{"compound": "Tl₄ICl₃", "space_group": "Pm, no. 6", "method": "r²SCAN+rVV10", "formation energy from the elements [eV atom⁻¹]": -1.06}